DFT results

According to transition-state theory on r2SCAN+rVV10, the reaction Ru(PhEt)* + H2 → Ru(PhEt)(H2) (which leaves the surface, with the co-reactant's H-H bond parted) on amorphous Si3N4 with 4.3 NH2 and 4.3 NH per nm², carrying the product of Ru(PhEt)(Et-chd) → Ru(PhEt)* + Et-chd (10 Pa gas pressure, 1.16 nm² cell) (remark: not checked against measurements; a higher saddle may lie on the way; a lower path may exist; a spin crossing wasn't calculated; an upper limit; its edge-sharing tetrahedra may be unusually reactive; its electronic state is in doubt; one patch of a glass that a learned potential made; the precursor's own reaction is doubtful; the reference surface relaxed to a lower form; the slab has a lower form; the surface rearranged as it relaxed) has a base-10 logarithm of the reverse rate coefficient in s⁻¹ at 250 °C of 6.3 and a base-10 logarithm of the reactive sticking coefficient, 250 °C of -5.8.

According to rev-vdW-DF2//r2SCAN+rVV10, the reaction HfCp(NMe2)3 → C11H22HfN3* + H* (by C-H scission; HfCp(NMe2)3 = (cyclopentadienyl)tris(dimethylamido)hafnium) at a full inhibitor layer of (dimethylamino)dimethyl(octyl)silane (bound by SiMe2(nOct)(NMe2) → SiC11H26N* + CH3*; 1.3 per nm²), less one molecule per cell, on W (110), bare (supercell area of 1.48 nm²) (remark: not checked against measurements; the inhibitors move aside, over an unknown barrier) has an apparent barrier (transition state vs. separated reactants) of -1.05 eV, a barrier height measured from the adsorbed state of 0.75 eV, an E_TS(inhibited) − E_TS(uninhibited), each at its best site of 1.62 eV and a reaction energy from the separated reactants to the adsorbed products of -2.17 eV.